PBE+D3(BJ) gives SnPbAg$_2$Se$_4$ in I-4 (under +2.25% shear between [110] and [001]) (remark: doubtful) an average electron effective mass of 0.43 m0.
PET-OMAD-S (machine-learned potential) gives Cd3S2Se in P3m1 a ΔH$_f$ of -0.6 eV/atom.